Calculated properties

OH-terminated MgO(111) (initial bridging hydroxyl density 13.1 nm⁻²) with 9.8 OH/nm² exchanged for Br, 0.92 nm² cell / r²SCAN+rVV10 (remark: a rebuilt layer, which a real surface needn't reach) / initial-state mean Bader charge of the surface magnesium atoms that go on to bond 1 added Br: 1.75 e / mean net atomic charge (Bader) after modification, surface Mg with 1 added Br neighbors: 1.73 e / starting mean length of the surviving Mg–O back bonds at surface Mg to which 1 added Br will be bonded: 2.081 Å / average backbond length to O after the modification for surface Mg bound to 1 of the added Br (intact backbonds only): 2.021 Å
GaN(10-10), with one OH on each top Ga and one H on each top N, after adsorbing 4.1 HCl per nm², 0.99 nm² cell / r²SCAN+rVV10 (remark: a rebuilt layer, which a real surface needn't reach) / average Bader charge before modification on lifted surface Ga bonded to 3 added Cl: 1.75 e / mean q_Bader(Ga) after modification, lifted surface Ga bonded to 3 added Cl atoms: 1.74 e
F/Ag(111) with 6.9 F atoms nm⁻² adsorbed on the originally clean surface, 0.86 nm² cell / r²SCAN+rVV10 / initial-state mean Bader charge of the surface silver atoms that go on to bond 1 added F: -0.02 e / mean net atomic charge (Bader) after modification, surface Ag with 1 added F neighbors: 0.26 e / average initial length of the Ag–Ag back bonds left unbroken by the modification, for surface Ag atoms that bond to 1 added F: 2.881 Å / dbb(Ag–Ag), mean over intact back bonds, after modification, surface Ag bonded to 1 added F: 2.859 Å
S-covered Si(100) at 13.5 S atoms/nm², starting from the clean p(2×2) buckled-dimer surface, 1.18 nm² cell / r²SCAN+rVV10 (remark: a rebuilt layer, which a real surface needn't reach) / initial-state mean Bader charge of the surface silicon atoms that go on to bond 1 added S: 0.08 e / mean net atomic charge (Bader) after modification, surface Si with 1 added S neighbors: 0.64 e / average initial length of the Si–Si back bonds left unbroken by the modification, for surface Si atoms that bond to 1 added S: 2.380 Å / dbb(Si–Si), mean over intact back bonds, after modification, surface Si bonded to 1 added S: 2.389 Å
initially bare α-MoO3(010), after adsorbing 10.8 HBr per nm², 1.29 nm² cell / r²SCAN+rVV10 (remark: a rebuilt layer, which a real surface needn't reach; the slab may be too thin) / average Bader charge before modification on lifted surface Mo bonded to 3 added Br: 2.80 e / mean q_Bader(Mo) after modification, lifted surface Mo bonded to 3 added Br atoms: 2.35 e / average pre-modification Mo–O bond distance over the unbroken backbonds of lifted surface Mo coordinated to 3 added Br: 2.180 Å / average post-modification Mo–O bond distance over the unbroken backbonds of lifted surface Mo coordinated to 3 added Br: 1.708 Å
initially bare amorphous Al2O3, after replacing 7.2 O per nm² by S, 1.11 nm² cell / r²SCAN+rVV10 (remark: a rebuilt layer, which a real surface needn't reach; one patch of a glass that a learned potential made) / average Bader charge before modification on lifted surface Al bonded to 2 added S: 2.57 e / mean q_Bader(Al) after modification, lifted surface Al bonded to 2 added S atoms: 2.47 e / average pre-modification Al–O bond distance over the unbroken backbonds of lifted surface Al coordinated to 2 added S: 1.795 Å / average post-modification Al–O bond distance over the unbroken backbonds of lifted surface Al coordinated to 2 added S: 1.820 Å
ZrN (100) surface, bare before adsorption, with 1.2 × 10¹⁴ O atoms/cm² adsorbed, 0.84 nm² cell / r²SCAN+rVV10 (remark: a rebuilt layer, which a real surface needn't reach) / initial-state mean Bader charge of the surface zirconium atoms that go on to bond 1 added O: 1.99 e / mean net atomic charge (Bader) after modification, surface Zr with 1 added O neighbors: 2.25 e / starting mean length of the surviving Zr–N back bonds at surface Zr to which 1 added O will be bonded: 2.293 Å / average backbond length to N after the modification for surface Zr bound to 1 of the added O (intact backbonds only): 2.368 Å